First-principles data

Task: estimate the r²SCAN result for a defect pair of C incorporated on the O sublattice and Lu incorporated on the Hf sublattice in monoclinic HfO2 (P21/c, #14) (charge +3, at a 3-fold site of O, C1 symmetry, local vibrational mode: the highest of 3) (remark: its lab check passed, but had no case like this; the structure may be metastable in r2SCAN).
Answer: harmonic vibrational frequency 1282 cm^-1, harmonic vibrational wavenumber after ¹²C → ¹³C isotopic substitution of the defect's C 1250 cm^-1 and harmonic frequency ω with an O atom 1.31 Å away from the defect's C labeled as ¹⁸O instead of ¹⁶O 1262 cm^-1

Q: What does r2SCAN ΔSCF on r2SCAN+rVV10 geometries give for a C atom (bonded to 2 H and 2 C; one of 2 alike) of intact adsorbed Ru(EtCp)2 on adsorbate-free Rh(111) (areal coverage of 1.01 per square nanometer) (remark: its lab check passed, but had no case like this; partly dissociated, with a bond stretched by over 18%)?
A: The C 1s BE (vs. EF, one-point calibration to experiment) is 284.94 eV.

Task: estimate the r2SCAN-D4//ωB97X-D3(BJ) result for the gas-phase dissociative ionization e⁻ + ZnCp → Zn⁺ + Cp + 2 e⁻ (remark: not checked against measurements).
Answer: minimum energy thermochemically required for the reaction at 0 K 10.20 eV

Q: What does HSE06-D3(BJ)//r2SCAN+rVV10 with a ωB97M-V cluster correction give for the etch step (*O)3Si(OH) + HF(g) → (*O)3SiF + H2O(g) (HF replacing OH) on α-quartz SiO2(10-10) with 7.6 vicinal silanols per nm² (1.31 nm² cell) (remark: r2SCAN+rVV10 missed its lab check on barriers)?
A: The energy barrier from the adsorbed reactants to the transition state is 1.29 eV, the barrier height relative to the separated reactants is 0.68 eV and the backward barrier from the surface-bound products is 1.41 eV.

Task: estimate the RPBE//r2SCAN+rVV10 result for the etch step *NH + HBr(g) → Br (on 1 Ga) + *NH-H (HBr splitting its H-Br bond) on F/H-terminated GaN(10-10) (one F per surface Ga, one H per surface N) (0.99 nm² supercell) (remark: not checked against measurements).
Answer: E_ads = E(surface + reactant) − E(surface) − E(reactant) 0.00 eV and relative energy of the product (separated reactants = 0) 1.63 eV

Q: What does r2SCAN + T-matrix and Boltzmann transport give for Nb incorporated on the C sublattice in 4H-SiC (4H crystal with 1E20 cm-3 defects of charge +2 and spin 2S = 1, Nb sitting off the k-type C lattice site, carrier-phonon scattering omitted) (remark: this method missed its lab check on dopants that give free carriers; the defect's scattering is probably a little low; leaves out scattering by the defect's spin or reorientation)?
A: The κL (⊥ c, 300 K) is 138 W m-1 K-1 and the lattice thermal conductivity along the c axis at room temperature is 128 W m-1 K-1.

Q: What does HSE06 ΔSCF on r2SCAN+rVV10 geometries give for a surface Si atom (bonded to 3 Si, and to Si of the adsorbate; 0.3 Å below the adsorbate-free surface's top heavy atom) beside reacted SiH4 (split into SiH3 (on Si) and H (on Si)) on clean Si(100)-p(2×2) with buckled dimers (areal coverage of 0.85 per square nanometer) (remark: its lab check passed, but had no case like this; other products may be lower)?
A: The Si 2p3/2 core-electron binding energy (CEBE) from the adsorbate-free substrate's vacuum level on a scale anchored to one measured line is 104.53 eV and the silicon 2p3/2 core-electron binding energy shift (ΔCEBE) from the same level in the substrate is 0.23 eV.

Q: What does HSE06 on r2SCAN geometries give for an O atom (bonded to 1 In, 1 Ga and 1 Zn; to 2 In, 1 Ga and 1 Zn without the defect; 2.68 Å from the defect) at interstitial H (charge -1; as a hydroxyl; nearest metals Ga at 2.5 Å, Zn at 2.5 Å, Ga at 2.9 Å, Zn at 2.9 Å and Zn at 3.2 Å) in amorphous InGaZnO4 with a low mass density of 4.75 g cm⁻³ (remark: such values missed their lab check; a learned potential made the glass; metals trap two of the electrons, and in HSE06 such forms are almost never as stable as charge +1; includes a lasting rearrangement of the glass)?
A: The ¹⁷O C_Q is 4.94 MHz.

Task: estimate the HSE06 result for Mg incorporated on the Ti sublattice in anatase TiO2 (charge -1, spin 1/2, about C2v symmetry, nucleus: O with 2 Ti at 2.07 Å and 1 Mg at 2.18 Å, with the most spin) (remark: this charge is never the stable one).
Answer: Np↑ − Np↓ in the atom's PAW sphere 0.707 electrons

Task: estimate the ωB97M-V//ωB97X-D3(BJ) result for the gas-phase dissociative electron attachment e⁻ + ZnMe(SiCl3) → ZnMe⁻ + SiCl3 (remark: not checked against measurements).
Answer: minimum energy thermochemically required for the reaction at 0 K 2.35 eV

Q: What does r2SCAN with spin–orbit coupling give for CaAg2Ge2 (I4/mmm) (r2SCAN structure)?
A: The areal ballistic conductance for transport normal to the (001) plane is 0.557 ×10¹⁵ S/m², the areal ballistic conductance for transport normal to the (100) plane is 0.422 ×10¹⁵ S/m², the areal ballistic conductance for transport normal to the (110) plane is 0.441 ×10¹⁵ S/m², the areal ballistic conductance for transport normal to the (101) plane is 0.450 ×10¹⁵ S/m² and the areal ballistic conductance for transport normal to the (111) plane is 0.445 ×10¹⁵ S/m².

Task: estimate the LAK on r2SCAN geometries result for an O atom (bonded to 4 In; 3.16 Å from the defect) at interstitial H (charge +1; as a hydroxyl; nearest metals Ga at 2.3 Å, Ga at 2.5 Å, Zn at 2.7 Å, Ga at 3.3 Å and In at 3.3 Å) in a-In–Ga–Zn–O with cation ratio In:Ga:Zn = 2:1:2 (remark: such values missed their lab check; a learned potential made the glass; includes a lasting rearrangement of the glass).
Answer: ¹⁷O C_Q -1.09 MHz

Q: What does r²SCAN give for a periodically ordered alloy containing 1 Y_Al per 6 Al lattice sites in AlN (P63mc, #186) (hexagonal wurtzite, P31m-symmetric Al5YN6 cell with no net charge, shear deformation in the (10-10)[-12-10] system, otherwise stress-free)?
A: The relative volume change at 1.4% shear strain is 0.0 %, the relative volume change at 3.5% shear strain is 0.0 %, the relative volume change at 7% shear strain is -0.1 %, the relative volume change at 10.5% shear strain is -0.3 %, the relative volume change at 14% shear strain is -0.6 % and the relative volume change at 17.5% shear strain is -0.9 %.

Q: What does r2SCAN+rVV10 give for the reaction P-O + HCl → P-Cl + H-O of one molecule with one P-O bond in phosphosilicate glass (PSG) with P:Si = 1:8 (Si32P4O74 model) (at one 1.58 Å bond picked for a low transition state, with the attacked P bonded to 4 O, and the leaving O to 1 P and 1 Si at an angle of 137° to the bond, before the molecule comes) (remark: the glass is a bond-switching model)?
A: The Bader charge on the attacked P atom is 3.76 e and the net Bader charge on the departing O is -1.59 e.

Task: estimate the r2SCAN+rVV10 result for a shorted capacitor of wurtzite AlN (0001) between O-ended IrO2(100) electrodes (8 cation planes thick, rutile IrO2 strained to fit the film, single domain, at the interface that the polarization points toward) (remark: not checked against measurements; an electrode reconstructed; an interface reacted).
Answer: areal density of Al(film)–Ir(electrode) contacts 8.4 per nm², minimum d(Al–Ir) across the interface (film Al, electrode Ir) 2.46 Å and ⟨d⟩ of Al(film)–Ir(electrode) contacts 2.76 Å

Q: What does r2SCAN-D4//ωB97X-D3(BJ) give for gaseous GaBrI (name: bromoiodogallium) (remark: not checked against measurements; probably a little low, as the bonds to iodine come out too short)?
A: The EA_vert is 2.35 eV and the anion VDE is 3.40 eV.

Task: estimate the harmonic transition-state theory on optB88-vdW//rev-vdW-DF2 result for the CH3N(CH)CH3 + O → CH3N(C)CH3 + OH reaction with all species adsorbed on Ru(0001) (remark: the same calculation in rev-vdW-DF2 missed its lab check on barriers).
Answer: common logarithm of the rate constant of the forward reaction in s⁻¹ per site, at 200 °C and unit coverages 0.7, common logarithm of the rate constant of the forward reaction in s⁻¹ per site, at 300 °C and unit coverages 3.0, common logarithm of the rate constant of the forward reaction in s⁻¹ per site, at 400 °C and unit coverages 4.6 and log10 of the backward rate constant in site⁻¹ s⁻¹ at 300 °C and unit coverages 3.0

Q: What does optB88-vdW//r2SCAN+rVV10 give for the reaction C6H13S* → C6H12 + SH* at a full inhibitor layer of hexanethiol (bound by HexSH → C6H13S* + ½ H2; 6.1 per nm²) on clean copper (111) surface (1.48 nm² surface unit cell) (remark: r2SCAN+rVV10 missed its lab check on layers' densities and losses)?
A: The ΔE_rxn to the separated products is 1.92 eV.

Task: estimate the B2GP-PLYP-D3(BJ)//ωB97X-D3(BJ) result for the gas-phase dissociation SnCl3(OiPr) → SnCl3 + OiPr (remark: not checked against measurements).
Answer: bond dissociation energy at 0 K 3.22 eV

Q: What does a mean-field microkinetic model on r2SCAN+rVV10//rev-vdW-DF2 (worse than guessing on published processes) give for thermal ALD of NiSi on Ni/Si-terminated NiSi(111) from NiCp2, then SiH2I2 (doses: 10 Pa for 2 s then 100 Pa for 10 s, with 5 s purges) (remark: this model missed its lab check; the model has no sink for the precursor's carbon, so any that stays limits growth; some by-products' volatility is assumed; no growth of NiSi, with solid SiC favoured; that may be false, as this functional puts deposition too far uphill; not yet steady)?
A: The net growth per cycle (GPC) of Ni at 400 °C is 0.00 atoms/nm² and the net growth per cycle (GPC) of Si at 400 °C is 0.0051 atoms/nm².

Task: estimate the HSE06 result for Co incorporated on the Zr sublattice in monoclinic ZrO2 (total magnetization (μB): 4 for q = -1, 3 for q = -2) (remark: the host also self-traps holes; from an extrapolated curve; such barriers missed their lab check, and real ones can be far lower).
Answer: classical hole capture barrier at charge -2 from the configuration coordinate diagram 0.36 eV

Q: What does r2SCAN+rVV10 give for Ge-doped m-ZrO2 (space group P21/c), 3.12 cat.% Ge, with uncompensated O vacancies at 1.56% of O sites (cell and ions relaxed to zero stress, single Zr31GeO63 SQS cell)?
A: The effective coordination number of Ge is 3.0, the average first-shell bond length of Ge is 1.962 Å, the effective coordination number of Zr is 6.6, the average first-shell bond length of Zr is 2.139 Å, the effective coordination number of O is 3.4 and the average first-shell bond length of O is 2.136 Å.

Task: estimate the binary-encounter-Bethe (BEB) theory on Hartree-Fock orbitals with an ωB97M-V threshold result for gaseous TaCl5(CO) (name: carbonylpentachlorotantalum) (remark: not checked against measurements; its ionization threshold is unsure; Hartree-Fock's electronic state may differ from DFT's).
Answer: electron-impact ionization rate constant (Maxwellian EEDF, Te = 2 eV) 2.3e-16 m³/s, electron-impact ionization rate constant (Maxwellian EEDF, Te = 3 eV) 2.6e-15 m³/s, electron-impact ionization rate constant (Maxwellian EEDF, Te = 5 eV) 2.1e-14 m³/s and electron-impact ionization rate constant (Maxwellian EEDF, Te = 10 eV) 1.3e-13 m³/s

Q: What does r²SCAN give for a periodically ordered alloy containing 1 Sn_Ge per 2 Ge lattice sites in Ge (Fd-3m, #227) (neutral GeSn supercell, space group F-43m, uniaxial tension along [111], all other stress components relaxed)?
A: The σ_true (tension, ε = 1%) is 1.07 GPa, the σ_true (tension, ε = 2.5%) is 2.53 GPa, the σ_true (tension, ε = 5%) is 4.78 GPa, the σ_true (tension, ε = 7.5%) is 6.74 GPa, the σ_true (tension, ε = 10%) is 8.46 GPa and the σ_true (tension, ε = 12.5%) is 9.77 GPa.